Simulation summary

Experimentally, ZrC (NaCl type, Fm-3m) has a density of 6.63 g/cm³ (theoretical density). Calculations on ZrC in P6/mmm with r2SCAN yield a ρ of 6.262 g/cm3, a ⟨dNN⟩ of 2.350 Å, a unit-cell edge length a of 5.240 Å, a length of lattice vector c of 3.453 Å and an average C-site bond length (5 nearest neighbors) of 2.360 Å.